Calculated properties

Compound & Space group & Method & Static dielectric constant & expt. \\
\hline
cubic aluminium trifluoride & Pm-3m, No. 221 & PBEsol & 5 & AlF3 (R-3c): static permittivity 6 \\